[r2SCAN+rVV10 with independent particles and HSE06's gap] elpasolite Cs2NaYF6 (Fm-3m), gap: HSE06, wavelength: 193, thickness: 500: spread in the absorption edge across light polarizations = 0.00 eV, α(193 nm) = 0.00 per μm, theoretical maximum solar cell efficiency for a film 500 nm thick = 0.0 %, IPA optical dielectric constant = 2.28, Abbe number = 89.3